| crystal | symmetry | system | theory | remark | result |
|---|---|---|---|---|---|
| hydroxylated wurtzite ZnO(0001), with 5.6 bridging OH per nm² | - | etch step *Zn + *OH + HF(g) + NH3(g) → *Zn-F + H2O(g) + NH3(g) (HF turning OH into H2O, with NH3 as the proton's relay), 1.08 nm² cell | HSE06-D3(BJ)//r2SCAN+rVV10 | the polar slab has an unscreened field; the saddle covers only a later part of the step | calculated electronic gap of the thin slab model at the TS geometry, counting surface states 2.89 eV |
| GaSb | F-43m | Ga primary knock-on atom (PKA), PKA bonded to 4 Sb, 144-atom supercell, T = 0 K, recoil about 3° off [100] and 53° from the direction to a bonded neighbor, impact parameter 2.0 Å with the Sb atom 4.7 Å ahead | r2SCAN molecular dynamics | not checked against measurements | Ed (any lasting lattice damage) 12.5 eV; threshold displacement energy for Frenkel pair formation (not necessarily involving the struck atom) 13.7 eV |
| Si22C22O33H66 model of organosilicate glass (SiCOH) with a methyl-to-silicon ratio of 1 | - | reaction Si-O + CH3OH → Si-OCH3 + H-O of one molecule with one Si-O bond, attack on Si bonded to 3 O and 1 C, cleaving one 1.63 Å bond to O that bridges 2 Si at 132°, site chosen for low TS energy | rev-vdW-DF2 on r2SCAN+rVV10 geometries | the same calculation in r2SCAN+rVV10 missed its lab check on reaction energies; the glass is a bond-switching model | energy of the product minus that of the free molecule plus the empty glass 0.12 eV |
| antipolar orthorhombic (Pbca) ZrO2 with Zn on 3.12% of the cation sites and compensating vacancies on 1.56% of the O sites | - | clamped to the polar phase's (111) plane at 0% biaxial strain, in its own lowest orientation, one quasi-random Zr31ZnO63 cell | r2SCAN+rVV10 | - | unit-cell volume per cation site 33.82 Å3; average in-plane stress (positive = tensile, negative = compressive) 1.7 GPa |
| reaction SiH3N(CH3)2* → N(CH3)2* + SiH3* on Si-terminated tetragonal MoSi2(112) precovered with 4.0 N(CH3)2 per nm² | - | slab area 1.24 × 10⁻¹⁴ cm² per cell | rev-vdW-DF2 | this method missed its lab check on clean surfaces' barriers; the surface itself rearranges; DFT didn't follow the whole path; it binds differently on the clean surface | difference in gas-referenced transition-state energy between the covered and clean surfaces (covered − clean) 2.16 eV |
| amorphous InGaO_x (In/Ga = 1/1) | - | O atom (bonded to 1 In and 2 Ga; to 2 In and 2 Ga without the defect; 3.87 Å from the defect) at an O vacancy holding two H (charge +2; as one H on metal and a hydroxyl; the missing O was bonded to 3 In and 1 Ga; nearest metals In at 2.0 Å, In at 2.2 Å, Ga at 2.4 Å, In at 2.8 Å and In at 3.8 Å) | LAK on r2SCAN geometries | such values missed their lab check; a learned potential made the glass | ¹⁷O NMR quadrupolar coupling parameter C_Q 5.03 MHz |
| bare Cu2O (111) substrate | - | surface Cu atom (bonded to O, and to Cl of the adsorbate; 0.8 Å below the adsorbate-free surface's top heavy atom; one of 2 alike) beside reacted Si2Cl6 (split into Cl4Si2 (on Cu and O) and 2 × Cl (on Cu)), 0.81 nm⁻² coverage | PBEsol ΔSCF on r2SCAN+rVV10 geometries | its lab check passed, but had no case like this; another termination may be more stable; the surface is metastable, as it has a lower form; other products may be lower; less sure for a transition metal in a compound | ΔBE(Cu 2p3/2) vs. the substrate peak 0.11 eV |
| I(ads) on Rh(111) predosed with Cl to 7.0 atoms per nm² | - | slab area 1.01 × 10⁻¹⁴ cm² per cell | r2SCAN+rVV10//rev-vdW-DF2 | the same calculation in rev-vdW-DF2 missed its lab check on clean surfaces; the slab's lower magnetic state isn't used | E_ads (negative if bound) -2.18 eV; adsorption energy relative to that on the clean surface (positive = destabilized) 1.44 eV |
| TaAs | I41md | freestanding 0.59 nm thick membrane with (001) surface orientation, made, non-symmetric slab, 4 layers of atoms, tantalum-terminated upper face decorated with ordered hydrogen adatoms (8.4 nm⁻²), at 300 K, current parallel to the more resistive <100> axis in the film plane | PBEsol on rescaled r2SCAN geometries | not checked against measurements; functionals differ widely on its moments | ballistic Landauer conductance per unit width at μ − EF = -0.2 eV 3.41 G₀/nm; ballistic Landauer conductance per unit width at μ − EF = -0.1 eV 2.63 G₀/nm; ballistic Landauer conductance per unit width at μ − EF = +0.1 eV 3.23 G₀/nm; ballistic Landauer conductance per unit width at μ − EF = +0.2 eV 2.07 G₀/nm |
| (101)-oriented alpha-cristobalite SiO2 with 4.9 Q3 Si-OH surface sites per nm² | - | band of the symmetric C-H stretch of CH3 bonded to O (3 modes per cell) at the reacting site after the step O-H* + Si(nPr)(OMe)3 → O-Si(OMe)3* + C3H8, computational cell 1.6 nm² in area | PBEsol | the product may have lower forms | bond length averaged over the stretching bonds 1.103 Å |
| (0001) face of bare cobalt | - | ordered monolayer of the phosphonic acid C12H11O3P (R-PO(OH)2 → RPO3H* + ½ H2, R = biphenyl-4-yl), 3.17 molecules/nm², 1 per cell | optB88-vdW on rev-vdW-DF2 geometries | not checked against measurements; uncertain by about 0.2 μB | adsorbate-induced shift in the spin moment of the FM slab 0.1 μB per molecule |
| the gas-phase abstraction Rh(MeCp)(chd) + Br → Rh(cyclo[CH2CHCHCHCHCH])(MeCp) + HBr | - | chd: 1,3-cyclohexadiene | transition-state theory with Eckart tunneling on r2SCAN-D4//ωB97X-D3(BJ) | not checked against measurements; overstated, as the saddle lies below the reactants | base-10 logarithm of the limiting high-pressure rate constant k∞ in cm³ molecule⁻¹ s⁻¹ at 100 °C -9.5; base-10 logarithm of the limiting high-pressure rate constant k∞ in cm³ molecule⁻¹ s⁻¹ at 200 °C -9.5; base-10 logarithm of the limiting high-pressure rate constant k∞ in cm³ molecule⁻¹ s⁻¹ at 300 °C -9.5; base-10 logarithm of the limiting high-pressure rate constant k∞ in cm³ molecule⁻¹ s⁻¹ at 400 °C -9.4 |
| product complex of the gas-phase protolysis Ru(C2H5)Cp(CO)2 + CH3CH2OH → Ru(CH3CH2O)(C2H5)(CO)2 + CpH | - | singlet state | ωB97M-V//ωB97X-D3(BJ) | not checked against measurements | ΔH_298 with respect to the isolated reactants 111.6 kJ/mol |
| one adsorbed Fe atom on an Ir(100) substrate | - | - | r2SCAN+rVV10 | - | dTS(ad–Ir), shortest, lowest-barrier hop 2.33 Å; adatom z coordinate at the saddle point of the easiest hop, with the clean surface's topmost atom at z = 0 1.85 Å; Bader charge at the transition state of the lowest-barrier hop 0.66 e; Hirshfeld spin moment (absolute value) of the diffusing adatom at the top of the lowest hopping barrier 3.60 μB |
| Si | - | interstitial O paired with substitutional Al, overall spin moment 1 μB when the defect charge is 0, 0 μB when it is -1 | r2SCAN | one charge is never the lowest (negative U); such energies were too low in their lab check | vertical emission energy for recombination of a conduction band electron with the defect in charge state 0 0.63 eV; E_opt (vertical), hole photoionization to the valence band from charge 0 0.15 eV |
| GaP | F-43m | P primary knock-on atom (PKA), primary knock-on atom with 4 bonds to Ga, given 15.7 eV of kinetic energy roughly 3° from [110], 33° from head-on with a bonded neighbor, aimed 0.2 Å wide of the P atom 3.9 Å ahead, one 144-atom simulation at 0 K | RPBE on r2SCAN geometries | not checked against measurements | stored energy E_stored of the displacement damage after structural relaxation 3.90 eV |
| the reaction PtF6* + Al* → PtF5* + AlF* on Pt(111) | - | - | rev-vdW-DF2 | this method missed its lab check; a lower minimum lies just before the saddle; no saddle was found on the path; the top lies below the separated reactants or products | energy barrier of the proposed pathway from the isolated adsorbed reactants -0.28 eV |
| gaseous SiEt2Cl | - | name: chlorodiethylsilicon | binary-encounter-Bethe (BEB) theory on G0W0 levels//ωB97X-D3(BJ) | not checked against measurements | electron-impact ionization rate constant (Maxwellian EEDF, Te = 2 eV) 5.7e-16 m³/s; electron-impact ionization rate constant (Maxwellian EEDF, Te = 3 eV) 4.3e-15 m³/s; electron-impact ionization rate constant (Maxwellian EEDF, Te = 5 eV) 2.7e-14 m³/s; electron-impact ionization rate constant (Maxwellian EEDF, Te = 10 eV) 1.4e-13 m³/s |
| interstitial Cl in amorphous Ga-Zn oxide (Ga:Zn = 5:1) | - | Fermi level at the conduction band minimum, against ½Cl2 | HSE06 | a learned potential made the glass; not checked against measurements | σ of the defect formation energy E^f over all sampled sites for q = -1 0.23 eV |
| β-Ga2O3 | C2/m | S on O's site next to a vacancy of O, on the O site with 3 Ga neighbours at a mean 1.91 Å and the O site with 3 Ga neighbours at a mean 1.91 Å, net spin 1 μB at charge +1 and 0 μB at charge 0, in a metastable form at charge 0 | HISS | one charge is never the lowest (negative U) | ΔQ (+1/0) 6.29 amu^½ Å; largest shift in atomic position between the relaxed +1 and 0 charge states 0.67 Å |
| the aqueous conversion of [Ca(C6H6O7)(H2O)5] (dodecahedral, singlet, ligand bound by 1 alcohol OH and 2 carboxyl O, protonated at carboxyl O and coordinated alcohol O) to [Ca(C6H6O7)(H2O)6] (capped octahedral, singlet, ligand bound by 1 carboxyl O, protonated at alcohol O and carboxyl O) | - | balanced by liquid water; ligand, in any protonation state: citrate | ωB97M-V/SMD//B3LYP-D4 with no outer waters | not checked against measurements | ΔG°(25 °C) 17.3 kJ/mol |
| LiNbO3 | R3c | (10-10) surface, LiNbO3-type structure, 13.3 Å slab, relaxed in the 1×1 cell, cut between atomic planes 1.13 Å apart, with O outermost on both sides, on one of the slab's two faces, for the outermost O atom | r2SCAN | a lower magnetic state may have been missed; a lower structure may be missing; may depend on the slab's thickness | outward relaxation from the bulk position (lower of 2 distinct values) 0.80 Å; displacement along the surface normal from the bulk site, outward positive, maximum of 2 distinct values 0.86 Å; Δr∥ from the bulk site, lowest of 2 distinct values 1.20 Å; in-plane shift from the bulk-terminated position, upper of its 2 distinct values 1.50 Å; net Bader charge, the lower of its 2 different values -1.10 e; net Bader charge, the higher of its 2 different values -1.08 e |
| hydroxylated monoclinic HfO2(-111) surface (2.3 terminal OH/nm², 2.3 bridging OH/nm²) | - | N atom (in C4H13N2OZr; bonded to 2 C and Zr, and to Hf of the surface; one of 2 alike) of the adsorbed product of the step O-Zr(NMe2)3* + H2O → O-Zr(NMe2)2(OH)* + HNMe2 (earlier: Zr(NMe2)4 binds at O-H and loses NMe2 as HNMe2), 0.76 nm⁻² coverage | r2SCAN ΔSCF on r2SCAN+rVV10 geometries | not checked against measurements; the product may have lower forms | N 1s CLS (reference: N coordinated to 2 C and 1 Zr in a free Zr(NMe2)4 molecule) 0.26 eV; N 1s core-level shift excluding final-state screening (vs. N coordinated to 2 C and one Zr in Zr(NMe2)4 gas) 1.24 eV; screening contribution to the N 1s binding-energy shift relative to N bonded to 2 C and Zr in tetrakis(dimethylamido)zirconium vapour -0.98 eV |
| beta-Si3N4 | - | Si-site Mg paired with Si-site Mg, charge-state-specific ground-state geometry | DD-r2SCAN | the pair may not be bound; the supercell may bias an open shell's anisotropy; not checked against measurements | minimum principal component of the elastic dipole tensor, charge state -3, Fermi level at the valence band maximum (positive for expansion) 25.6 eV; second-largest principal value of the elastic dipole tensor Pij at q = -3 with the Fermi level at the valence band edge (positive sign for expansion) 35.8 eV; largest eigenvalue of the defect force-dipole tensor at charge -3, with the Fermi level at the valence band edge (positive when the defect expands the lattice) 38.9 eV |